DFT results

Compound; Symmetry; System; Theory; Remark; Result
thermal ALD of Al3Sc on Al/Sc-terminated Al3Sc(111) from ScCp3, then Al(CH3)3; -; doses: 10 Pa for 2 s then 100 Pa for 10 s, with 5 s purges; a mean-field microkinetic model on r2SCAN+rVV10//rev-vdW-DF2 (worse than guessing on published processes); "this model missed its lab check; the precursor already loosens a ligand as it lands; the model has no sink for the precursor's carbon, so any that stays limits growth; no growth of Al3Sc, with solid C favoured; that may be false, as this functional puts deposition too far uphill; the co-reactant alone keeps depositing its own metal; not yet steady"; "net Al deposition per ALD cycle at 400 °C 0.64 atoms/nm²; net Sc deposition per ALD cycle at 400 °C 0.00 atoms/nm²"
freestanding HfO2 membrane with (100) faces and 5 cation layers, derived from the monoclinic P21/c polymorph; -; bare; HSE06 on r2SCAN+rVV10 geometries; "not checked against measurements; the k-mesh can miss a band edge"; "EA (bulk band edge, higher-vacuum-level surface) 3.03 eV; E_vac − E_CBM(bulk) at the face with the lower vacuum level 2.75 eV"
boron-doped HfO2, antipolar orthorhombic phase (Pbca), 6.25% of cation sites doped, 1.56% of oxygen sites vacant as compensation; -; stress-free, one quasi-random Hf30B2O63 cell; r2SCAN+rVV10; not checked against measurements; energy relative to the polar o-phase (Pca2_1) -3.4 meV per formula unit
4-formula-unit SrTiO3 perovskite supercell with 1 Ba substituted for Sr; -; (111) film at 0% biaxial strain, space group Pm, pseudocubic axes a ≤ b ≤ c; r2SCAN+rVV10; "not checked against measurements; for one orientation of the dopants"; "a-axis length 3.919 angstrom; lattice parameter b 3.927 angstrom; unit-cell dimension c 3.927 angstrom; Vf.u. 60.42 Å³; avg. ∠M–X–M (X = anion linking MX₆ octahedra) 175.3 °; maximum deviation of the cell angles from 90° 0.1 °"
clean Cu(111); -; "reaction OctPO3H2 → C8H18O3P* + H* (by O-H scission; OctPO3H2 = octylphosphonic acid), 1.48 nm² cell, gas at 10 Pa"; transition-state theory on rev-vdW-DF2//r2SCAN+rVV10; "this method missed its lab check on sticking probabilities; crowded by its periodic images"; "Ea(from adsorbed state, 250 °C) in the Arrhenius rate law 0.57 eV; log10 of the forward rate constant from the adsorbed state (s⁻¹) at 250 °C 7.9; base-10 logarithm of the reverse rate coefficient in s⁻¹ at 250 °C 6.2; log10 of the reactive sticking coefficient at 250 °C 0.0"
Si-Si bond cleavage in SiH2(OH)-SiH2OH (a cluster model of silicon) by HF in aqueous solution; -; 3 further explicit waters, etchant at 1 mol/L, associative path; PBE0-D3(BJ)/SMD//B3LYP-D4; "this method missed its lab check; the change with temperature is unreliable"; log10 of the per-bond transition state theory rate in s⁻¹ at 80 °C in 1 M etchant 0.6
GaMe3 adsorbed on bare GaN(10-10); -; coverage 1.01 per nm², reacted: split into GaCH3 (on Ga and N) and 2 × CH3 (on Ga), 2 Ga-C bonds opened; ωB97M-V//r2SCAN+rVV10; "not checked against measurements; other products may be lower"; energy of reactive adsorption from the gas phase, negative for exothermic adsorption -2.76 eV
strontium-doped ZrO2 in the polar Pca2_1 phase, Sr on 3.12% of cation sites with compensating V_O on 1.56% of O sites; -; clamped to the polar phase's (001) plane at -2% biaxial strain, in its own lowest orientation, one quasi-random Zr31SrO63 cell; r2SCAN+rVV10; not checked against measurements; calculated electronic band gap (counting any defect levels) 4.03 eV
heavily doped SiGe (F-43m) with 3.7% substitution of Si by In ([In] = 8.7×10²⁰ cm⁻³); -; ordered alloy, periodic array of neutral dopants, at the undoped r2SCAN lattice, no spin-orbit coupling; HSE06 on r2SCAN geometries; this method missed its lab check; "optical effective mass of the undoped host at the same hole concentration in the rigid-band approximation 0.329 m_0; unscreened Drude plasma frequency of the pure host with equivalent rigid-band hole doping 1.91 eV"
YAl3N4; Cm; substitutional Ti impurity at the Al site (Ti_Al), an ordered alloy, on the 2a site with 4 N neighbours at a mean 1.95 Å, with the pure elements as reservoirs; rev-vdW-DF2 with HSE06 band edges; not checked against measurements; "E_form (EF at midgap) -0.70 eV; q minimizing the formation energy E_f(q) at EF = Eg/2 above the VBM 1 e"
aqueous silicon nitride etch step in which water breaks the Si-N bond of the model cluster Si(NHSiH3)2(OH)-NHSiH3 with the help of ethylene diamine; -; 3 further explicit waters, etchant at 1 mol/L, associative path; PBE0-D3(BJ)/SMD//B3LYP-D4; "this method missed its lab check; ωB97M-V's Si-N barriers are far below those from measured etch rates"; "Gibbs energy of activation at 25 °C taken as the largest increase from the reactants or any preceding minimum 66.5 kJ/mol; log10 of the per-bond transition state theory rate in s⁻¹ at 25 °C in 1 M etchant 1.1"
aqueous half-reaction [VOF2(OH)(H2O)2] + H⁺ + e⁻ ⇌ [VOF2(H2O)3]; -; -; ωB97M-V/SMD//B3LYP-D4 with no outer waters; "this method missed its lab check; the method's mean absolute error on like measurements is 0.49 V"; E° vs SHE 1.17 V
amorphous indium gallium zinc oxide with an atomic ratio of In:Ga:Zn = 10:1:1; -; O atom (bonded to 4 In at 2.09 to 2.46 Å), defect-free, quenched sample 1; LAK on r2SCAN geometries; "such values missed their lab check; a learned potential made the glass; the sign means little, as η is near 1"; ¹⁷O QCC (C_Q) 2.08 MHz
a-InGaZnO4 (cooling rate 3 K/ps); -; Zn atom (bonded to 4 O at 1.85 to 2.08 Å), defect-free, quenched sample 5; LAK on r2SCAN geometries; "such values missed their lab check; a learned potential made the glass"; ⁶⁷Zn quadrupolar coupling constant C_Q -27.6 MHz
[Sb(C2H3O2)(OH)2(H2O)](aq); -; "square pyramidal, singlet, ligand bound by 2 carboxyl O; ligand, in any protonation state: acetate"; B3LYP-D4/C-PCM with 12 explicit outer waters; -; "dav(Sb–O_carboxyl) 2.555 angstrom; mean Sb–O(hydroxo) distance 2.008 angstrom; average Sb–OH₂ bond length 2.531 angstrom; hydrogen-bond number NHB (donor: solute, acceptor: outer waters) 3; nHB accepted from outer-shell waters 6"
amorphous InZnO_x (In/Zn = 2/1); -; "O atom (bonded to 3 In and 1 Zn; 3.03 Å from the defect) (the lower in coupling of 2 such) at interstitial H (charge -1; as H on metal; nearest metals Zn at 1.7 Å, In at 1.8 Å, Zn at 3.0 Å, In at 3.2 Å and In at 3.3 Å)"; LAK on r2SCAN geometries; "such values missed their lab check; a learned potential made the glass; usually not the lowest form at this charge"; ¹⁷O QCC (C_Q) 2.56 MHz
gaseous CdMe; -; name: methylcadmium; binary-encounter-Bethe (BEB) theory on Hartree-Fock orbitals with an ωB97M-V threshold; not checked against measurements; "electron-impact total ionization cross section (TICS) at 50 eV 7.61 Å²; electron-impact total ionization cross section (TICS) at 70 eV 7.88 Å²; electron-impact total ionization cross section (TICS) at 100 eV 7.60 Å²; electron-impact total ionization cross section (TICS) at 200 eV 6.13 Å²; electron-impact total ionization cross section (TICS) at 500 eV 3.72 Å²; electron-impact total ionization cross section (TICS) at 1000 eV 2.30 Å²"
[Ge(C3H4O3)(OH)2(H2O)](aq); -; "trigonal bipyramidal, singlet, ligand bound by 1 alcohol O and 1 carboxyl O; ligand, in any protonation state: L-lactate"; B3LYP-D4/C-PCM with no outer waters; -; harmonic wavenumber of the highest-frequency mode 3785 cm⁻¹
rutile SnO2; P4_2/mnm; vacancy–Ga complex (V_O–Ga_Sn), in its lowest form at each charge; HSE06 hybrid DFT; "the supercell may bias an open shell's anisotropy; not checked against measurements"; "sensitivity of the defect formation energy to biaxial tensile strain in the (001) plane, charge state +2, electron chemical potential at the VBM 47 meV/%; minimum ∂E_form/∂ε over orientations, uniaxial tension along [100] with lateral relaxation, charge state +2, Fermi level at Ev 7 meV/%; formation energy change per unit tensile strain under [100] uniaxial stress, highest value over orientations, q = +2, EF at the valence band maximum 12 meV/%"
free pair of neutral hydrogen and titanium atoms; -; lowest electronic state found, classical scattering by the repulsive part of the potential, by centre-of-mass energy; scalar-relativistic ωB97M-V; not checked against measurements; "momentum-transfer cross section at 100 eV 0.795 Å²; momentum-transfer cross section at 300 eV 0.355 Å²; momentum-transfer cross section at 1000 eV 0.110 Å²; momentum-transfer cross section at 3000 eV 0.0295 Å²"
amorphous hydrogenated silicon carbonitride (a-SiCN:H) containing 21 at.% hydrogen (Si46N32C26H28 model); -; reaction Si-C + H2O → Si-OH + H-C of one molecule with one Si-C bond, at one 2.08 Å bond picked as typical, with the attacked Si bonded to 1 H, 1 N and 2 C, and the leaving C to 1 H and 3 Si at angles of 93°, 120° and 138° to the bond, at the transition state; r2SCAN+rVV10; the glass is a bond-switching model; "ν_imag (rest of the glass frozen) 173 cm⁻¹; internuclear distance r between the attacked silicon and the leaving carbon 3.25 angstrom; Si···O separation of the attacked centre and the guest molecule's O 1.89 angstrom; distance of the transferred hydrogen atom from the molecule's oxygen atom 0.99 angstrom; internuclear distance r from the migrating H to the leaving-group C 1.99 angstrom"
Si2H6 oxidative addition at the iridium center of Ir(acac)(CO)2 yielding Ir(SiH3)2(acac)(CO)2 in the gas phase; -; acac: acetylacetonate; ωB97X-D3(BJ); -; "d(Si–Si) of the cleaved bond in the product 3.14 angstrom; Mayer bond index of the former Si–Si bond in the product 0.13; Ir-Si distance (shorter new bond in the product) 2.36 Å; Ir-Si Mayer bond order (shorter new bond in the product) 0.88; Ir-Si distance (longer new bond in the product) 2.40 Å; Ir-Si Mayer bond order (longer new bond in the product) 0.82"
oxygen dangling bond (two hafnium neighbors) with added hydrogen close to the interface of amorphous HfO2 on single-layer WSe2; -; 1.6 Å into the amorphous HfO2 from interface 1; HSE06+D3(BJ); "one site in one model; a lower structure may be missing; not checked against measurements"; "E_bind of H (isolated-atom reference, positive = stable against loss of the atom), same charge 0 with and without the atom 5.15 eV; binding energy (positive if bound) relative to a free H atom (Fermi level at the VBM of monolayer WSe2) 4.26 eV; binding energy (positive if bound) relative to a free H atom (Fermi level at mid-gap of monolayer WSe2) 3.39 eV; binding energy (positive if bound) relative to a free H atom (Fermi level at the CBM of monolayer WSe2) 2.52 eV"
gaseous CoF(CO)3⁺; -; quartet, cation of: tricarbonylfluorocobalt; PBE0-D3(BJ)//ωB97X-D3(BJ); a ground state's spin is unsure; change in electronic energy from quartet to doublet 0.24 eV
Si-terminated C54 TiSi2(111) slab with F substituted at one Si site 0.6 Å below the surface; -; axes a < b < c, F relaxes off the site; rev-vdW-DF2; "this method missed its lab check on pure metals; the clean surface is partly reconstructed"; "formation energy of substitutional F on the Si site relative to HF(g) − 1/2 H2(g) and Si(s) -0.53 eV; energy of the impurity at this site relative to the same kind of site 4.4 Å deep (negative means more stable here) -2.42 eV"
an isolated pair of neutral Fe and Os atoms; -; lowest electronic state found, spin-unrestricted; scalar-relativistic r2SCAN; -; "expectation value of S² at a separation of 0.3 Å 2.01; expectation value of S² at a separation of 0.35 Å 2.01; expectation value of S² at a separation of 0.4 Å 2.01; expectation value of S² at a separation of 0.45 Å 2.02; expectation value of S² at a separation of 0.5 Å 2.03; expectation value of S² at a separation of 0.6 Å 6.01"
saddle point for the gas-phase Ga(CH3)3 + SiH(CH3)3 → GaH(CH3)2 + Si(CH3)4 ligand-exchange reaction; -; singlet path; ωB97X-D3(BJ); -; "d(Ga–C) of the breaking bond 2.10 angstrom; Ga-C Mayer bond order (breaking bond) 0.66; d(Si–H) of the breaking bond 1.70 angstrom; Si-H Mayer bond order (breaking bond) 0.44; forming Ga–H bond length 1.66 angstrom; MBO(Ga···H) for the bond being formed 0.43"
elementary step W(C2H4)Br* + * → W(C2H4)* + Br* on W(110); -; -; optB88-vdW//rev-vdW-DF2; the same calculation in rev-vdW-DF2 missed its lab check; forward activation barrier from the adsorbed reactant 0.50 eV
L12 CuAu3; -; averaged over orientations, single crystal with fully diffuse surfaces; RPBE + a Boltzmann size-effect model; "not checked against measurements; its bulk resistivity comes from a calculation that missed its lab check"; "square-wire resistivity at 295 K and 5 nm linewidth 25.6 μΩ cm; square-wire resistivity at 295 K and 10 nm linewidth 15.4 μΩ cm; square-wire resistivity at 295 K and 20 nm linewidth 10.3 μΩ cm; square-wire resistivity at 295 K and 50 nm linewidth 7.11 μΩ cm"
rutile TiO2; P4_2/mnm; substitutional F impurity at the O site (F_O), charge 0, spin 1/2, about Cs symmetry, nucleus: Ti with 5 O at 1.98 to 2.04 Å and 1 F at 2.08 Å, with the most spin; r2SCAN on HSE06 geometries; "hardly checked against measurements for such a metal; much of the isotropic part may be the PAW potential's error; the orbital term is left out, and may be large; in a test radical the isotropic part was over 25% off the all-electron value"; A_iso(⁴⁷Ti) 12.8 MHz
gas-phase dissociation Ta(OEt)4⁻ → Ta(OEt)3 + OEt⁻; -; -; ωB97M-V//ωB97X-D3(BJ); not checked against measurements; energy change on dissociation at 0 K 2.95 eV
gas-phase silyl group transfer between RhCl(CO)2 and Si2Cl6 producing Rh(SiCl3)(CO)2 and SiCl4; -; -; transition-state theory with Eckart tunneling on r2SCAN-D4//ωB97X-D3(BJ); "not checked against measurements; overstated, as the saddle lies below the reactants"; "log10 k_HPL at 100 °C (k in cm³/molecule/s) -14.9; log10 k_HPL at 200 °C (k in cm³/molecule/s) -15.1; log10 k_HPL at 300 °C (k in cm³/molecule/s) -15.2; log10 k_HPL at 400 °C (k in cm³/molecule/s) -15.3"